DFT results

* Ac2 S3 (space group No. 62): r2SCAN+rVV10 formation energy -2.55 eV per atom
* Bi1 Br6 Cs2 K1 (space group No. 2): r2SCAN+rVV10 net magnetic moment 0.00 μB per atom
* Br2 Cl4 Re1 V1 (space group No. 8): r2SCAN+U density 4.07 g/cm³
* Na2 Ni1 O4 Ti1 (space group No. 13): r2SCAN meta-GGA net magnetic moment 0.00 μB per atom
* Cl1 S1 Ta1 (space group No. 160): r2SCAN+rVV10 formation energy -1.37 eV per atom
* Cl4 Mn1 N2 O2 (space group No. 12): r2SCAN+rVV10 largest atomic moment 4.31 μB, magnetisation 0.34 T, lead of parallel spins over the best other order 0.0 meV per magnetic atom
* O3 W1 (space group No. 221): GGA-PBE net magnetic moment 0.00 μB per atom
* Au5 Mg2 (space group No. 12): r2SCAN meta-GGA computed band gap 0.00 eV
* Li2 N2 Ti1 (space group No. 115): HSE06 hybrid DFT net magnetic moment 0.00 μB per atom
* B9 La1 (space group No. 164): r2SCAN meta-GGA volume 10.8 Å³ per atom
* Fe1 O6 Pb1 Sr2 (space group No. 87): r2SCAN+U volume 13.1 Å³ per atom
* Bi2 Ga1 Mn1 O6 (space group No. 7): r2SCAN+U+rVV10 largest atomic moment 3.26 μB, magnetisation 0.36 T, lead of parallel spins over the best other order 5 meV per magnetic atom
* Cu1 F4 Li2 (space group No. 64): r2SCAN meta-GGA volume 10.7 Å³ per atom
* ordered Ba0.5Sr0.5HgO2 (space group No. 166): r2SCAN meta-GGA formation energy -1.80 eV per atom
* Au1 Cu1 F8 Rb2 (space group No. 69): r2SCAN meta-GGA formation energy -2.05 eV per atom
* ReO2Cl3 (space group P-1): r2SCAN+rVV10 net magnetic moment 0.00 μB per atom